Ge$_2$Bi$_2$Te$_5$ (R3m), ε_[1-100] = -1%, uniaxial
functional: rev-vdW-DF2
ΔE vs. the undeformed cell: 0.555 meV/atom
tension-positive uniaxial stress: -0.534 GPa

In4Se3S (P3m1), -1% biaxial strain in the (0001) plane
functional: PBE+D3(BJ)
ΔE vs. the undeformed cell: 1.451 meV/atom
direction-averaged in-plane stress σ$_{ip}$ (positive for tension): -0.810 GPa

h-boron nitride, ε_[1-100] = -0.8%, uniaxial
functional: rev-vdW-DF2
ΔE vs. the undeformed cell: 1.574 meV/atom
tension-positive uniaxial stress: -6.803 GPa

CdMg$_4$O$_5$ (I-4m2), +1.6% biaxial strain in (001), no Poisson relaxation
functional: PET-OMat-S (machine-learned potential)
ΔE vs. the undeformed cell: 4.664 meV/atom
direction-averaged in-plane stress σ$_{ip}$ (positive for tension): 3.442 GPa